Computed values

Sc2RbCsI6 (space group P63/mmc, no. 194) by r²SCAN+rVV10 → heat of formation -1.46 eV/atom
PdSCl (space group C2/m, no. 12) by r²SCAN+rVV10 → heat of formation -0.54 eV/atom
Se2S (space group C2, no. 5) by r²SCAN+rVV10 → heat of formation 0.04 eV/atom
AuEuSi (space group P63/mmc, no. 194) by DFT (r2SCAN) → heat of formation -0.76 eV/atom
rocksalt yttrium nitride by DFT (r2SCAN) → heat of formation -1.96 eV/atom; vs experiment: formation enthalpy = -71.5 kcal/mol (fcc, 298 K)
TiCdSr3N4 (space group P4/nmm, no. 129) by DFT (r2SCAN) → heat of formation -1.01 eV/atom
WO3 (space group P4mm) by r²SCAN+rVV10 → heat of formation -2.30 eV/atom; vs experiment: WO3 (yellow, P21/c): formation enthalpy = -840 kJ/mol (298 K)
thortveitite-type cadmium pyroarsenate (space group C2/m, no. 12) by DFT (r2SCAN) → heat of formation -1.41 eV/atom
Re3CdN6 (space group R3, no. 146) by DFT (PBE) → heat of formation 0.22 eV/atom
In5AgPo8 (space group C2, no. 5), without spin polarization by r²SCAN+rVV10 → heat of formation -0.24 eV/atom
europium orthosilicate (Eu2SiO4) (space group C2221, no. 20) by DFT (r2SCAN) → heat of formation -3.17 eV/atom
Nb2MnS4 (space group Pc, no. 7) by HSE06+D3 → heat of formation -1.34 eV/atom